Computed values

## diamond cubic silicon [No. 227], As_{i}, charge 0, spin 1/2, about Cs symmetry, nucleus: Si with 4 Si at 2.32 to 2.36 Å, 4.72 Å from the atom with the most spin, mean of 2 alike
r²SCAN on HSE06 geometries results
remark: the isotropic part lacks core polarization
Si-29 contact hyperfine constant: -48.1 MHz
axial component b of the ²⁹Si hyperfine tensor (A∥ = a + 2b): -4.43 MHz